DFT results

- Mn<sub>6</sub>FeInO<sub>2</sub> (Fm-3m, #225), -3.6% (001) biaxial strain: HSE magnetization M 2.68 μB/atom
- Rb<sub>2</sub>MnCl<sub>4</sub> (I4/mmm, #139): HSE magnetization M 0.71 μB/atom
- RbNa<sub>2</sub>MnO<sub>4</sub> (I-4, #82): r²SCAN magnetization M 0.25 μB/atom
- Zn<sub>2</sub>SbV<sub>3</sub>O<sub>8</sub> (R-3m, #166): GGA-PBEsol (remark: not the ground state) magnetization M 0.42 μB/atom
- Fe<sub>6</sub>CoNi<sub>5</sub> (P2/m, #10): r²SCAN magnetization M 1.79 μB/atom
- WRu (Pm-3m, #221): DFT-LDA magnetization M 0.00 μB/atom
- CoPtNi (P3m1, #156), +1.5% (11-20) biaxial strain: r²SCAN magnetization M 0.98 μB/atom
- TiVO3 (R3c): PBEsol+U magnetization M 0.00 μB/atom
- AgCo<sub>4</sub>Ni<sub>3</sub> (P3m1, #156): optB88-vdW magnetization M 1.00 μB/atom
- trigonal Cu2ErAs2 (P-3m1, No. 164), lattice fixed to that of UCu2As2: r²SCAN magnetization M 0.57 μB/atom
- FeS<sub>6</sub>F<sub>2</sub> (P-1, #2), ferromagnetically ordered: r2SCAN+rVV10 magnetization M 0.44 μB/atom
- FePt2Ga (P4/mmm): MS-PBEl magnetization M 0.79 μB/atom